First-principles data

antipolar Pbca phase of ZrO2 with Bi substituted on 18.8% of the cation sites and 4.69% of the O sites vacant for charge compensation, zero stress, one Zr26Bi6O61 special quasirandom structure (SQS); LDA (remark: not checked against measurements); min(apc, bpc, cpc): 5.032 angstrom; intermediate pseudocubic lattice constant: 5.121 angstrom; longest pseudocubic lattice constant: 5.287 angstrom
3-layer stack of InSe in AbbA CaaC AbbA stacking, stacking listed bottom to top, anions in uppercase; r²SCAN+rVV10 (remark: not checked against measurements); theoretical bandgap energy: 1.30 eV
Al in place of one Ru atom in the top plane of the Ru(10-11) surface; RPBE on rescaled rev-vdW-DF2 geometries (remark: the same calculation in rev-vdW-DF2 missed its lab check on pure metals); ΔE_sub (Al from Al(s), Ru to Ru(s)): -1.61 eV; energy change on moving the impurity to this site from an equivalent site 4.4 Å below the surface: -0.91 eV
gas-phase reaction [BMe2(OAc)]2 → 2 BMe2(OAc); ωB97M(2)//PBE0-D3(BJ) (remark: not checked against measurements); enthalpy of dissociation at 298 K: 53.9 kJ mol⁻¹
Co(0001) with an adatom, reaction Co* + 2 Htfac(g) → Co(tfac)2(g) + H2(g) (tfac = trifluoroacetylacetonate) at the added Co atom (originally bonded to 3 Co), 1.31 nm² cell; rev-vdW-DF2//r²SCAN+rVV10 (remark: not checked against measurements; another spin state is close in energy); ΔE_overall per atom removed: -0.01 eV
cubic rocksalt (B1) GaN with 58.3% scandium substitution on the cation sublattice, zero stress, one Sc28Ga20N48 special quasirandom structure (SQS); r²SCAN+rVV10 (remark: this method missed its lab check); relative energy with respect to the wurtzite phase: 30.3 meV per formula unit
interstitial N2 molecule in a-GaZnO with Ga:Zn = 1:1, charge state 0, molecular N2, neither N atom bonded to a metal; r²SCAN (remark: a learned potential made the glass); d_N–N: 1.096 angstrom; highest harmonic LVM wavenumber of the defect in a rigid host: 2363 cm-1; Bader charge averaged over those N atoms: -0.04 e
interstitial H in an W(110)-electroded amorphous Al2O3 stack with an areal O excess of 6.2 nm⁻², separation of 1.2 Å from the electrode's top atomic plane facing interface 1, areal concentration 8.8×10¹³ cm⁻²; GGA-PBEsol (remark: one site in one model; not checked against measurements); formation energy with EF at the electrode Fermi level, relative to H2 molecules: -0.68 eV
SiO2(101) (α-cristobalite, single SiOH: 4.9 nm⁻²), F atom (in a molecule with no bond to the surface; bonded to C; one of 3 alike) of intact adsorbed CF3COOH, coverage 0.61 × 10¹⁴ cm⁻²; HSE06 ΔSCF on r²SCAN+rVV10 geometries (remark: not checked against measurements); F 1s BE shift (reference: F attached to C in CF3COOH vapor): -0.40 eV
HfCl4 adsorption on Si(100)-2×1 with a single H on each atom of every dimer, 0.85 intact molecules per nm²; CCSD(T)-corrected RPA+rSE//r²SCAN+rVV10 (remark: not checked against measurements); E_ads (negative for stable adsorption): -0.51 eV
MgO(100) (initially clean) + 5.7 HCl(ads) per nm², reaction HCl(g) → HCl(surface, split or whole), surface area of 1.41 nm² per cell; r²SCAN+rVV10 (remark: not checked against measurements; a rebuilt layer, which a real surface needn't reach); mean reaction energy between zero coverage and this coverage: -1.39 eV; average reaction energy from 2.8 per nm² to this coverage: -1.34 eV
the gas-phase dissociative electron attachment e⁻ + TaCl4(OtBu) → TaCl3(OtBu) + Cl⁻; B2GP-PLYP-D3(BJ)//ωB97X-D3(BJ) (remark: not checked against measurements); thermochemical threshold at 0 K: 0.54 eV
a 5-layer stack of WSe2 in AbA BcB CaC BcB CaC stacking, sites lettered from the bottom, anions in capitals; rev-vdW-DF2 with spin-orbit coupling (remark: not checked against measurements); valence-band maximum (VBM) at Γ vs. vacuum above the slab: -5.062 eV; fraction of the VBM state localized on layer 1 from the bottom: 3 %; fraction of the VBM state localized on layer 2 from the bottom: 22 %; fraction of the VBM state localized on layer 3 from the bottom: 42 %; fraction of the VBM state localized on layer 4 from the bottom: 27 %; fraction of the VBM state localized on layer 5 from the bottom: 6 %
SiH2 adsorbate on Ru/Si-terminated RuSi(110) in the CsCl structure; RPBE//rev-vdW-DF2 (remark: the same calculation in rev-vdW-DF2 missed its lab check); formation energy relative to SiH4(g) and H2(g): -0.39 eV
antipolar Pbca phase of Hf0.5Zr0.5O2 with Sc substituted on 6.25% of the cation sites and 1.56% of the O sites vacant for charge compensation, on a (111) polar-phase template at +1% epitaxial strain, in its own energetically favored orientation, one Hf15Zr15Sc2O63 quasirandom configuration; HSE06 on r²SCAN+rVV10 geometries (remark: not checked against measurements); HOMO energy relative to the polar Pca2_1 film, anion-aligned: -0.09 eV; lowest unoccupied level relative to that of the polar Pca21 film, aligned at the anions: 0.04 eV
attack of aqueous OH⁻ on the SiGe cluster model SiH2(OH)-Si(SiH3)2GeH3 with cleavage of the Si–Si bond, 1 M etchant, 3 more waters treated explicitly, associative channel; ωB97M-V/C-PCM//B3LYP-D4 (remark: this method missed its lab check); ΔGPC relative to isolated reactants (T = 25 °C): -91.7 kJ mol⁻¹